crystal	symmetry	system	method	remark	principal component of A(¹⁷⁷Hf) with the smallest absolute value [MHz]	intermediate-magnitude principal value of the ¹⁷⁷Hf hyperfine tensor [MHz]	principal component of A(¹⁷⁷Hf) with the largest absolute value [MHz]
monoclinic HfO2	-	hafnium-site titanium paired with oxygen-site fluorine (TiHf–FO), charge 0, spin 1/2, on the O site with 3 Hf at a mean 2.08 Å, about C1 symmetry, nucleus: Hf with 7 O at 2.06 to 2.26 Å, 3.33 Å from the atom with the most spin	DFT-HSE06	hardly checked against measurements for such a metal; the isotropic part lacks core polarization	8.12	8.58	9.09
HfSiO4	I41/amd	vanadium (V, which isn't a vacancy) on Hf's site, charge -2, spin 3/2, about C2v symmetry, nucleus: Hf with 8 O at 2.06 to 2.31 Å, 3.44 Å from the atom with the most spin, mean of 2 alike	DFT-HSE06	hardly checked against measurements for such a metal; the isotropic part lacks core polarization	1.79	1.90	2.14
ordered Hf0.5Zr0.5O2	Pc, No. 7	hafnium-site cobalt (CoHf), polar orthorhombic phase, Hf and Zr in alternate (001) planes, charge -3, spin 1, about C1 symmetry, nucleus: Hf with 8 O at 2.03 to 2.88 Å, 4.7 Å from the atom with the most spin	DFT-HSE06	hardly checked against measurements for such a metal; the isotropic part lacks core polarization	-0.63	-0.73	-0.77
rock-salt MgO	-	magnesium-site hafnium (HfMg), charge 0, spin 1, about C2h symmetry, nucleus: Hf with 6 O at 2.19 to 2.22 Å, part of the defect and with the most spin	DFT-HSE06	hardly checked against measurements for such a metal; the orbital term is left out, and may be large; the isotropic part lacks core polarization	-5.41	-18.6	-19.3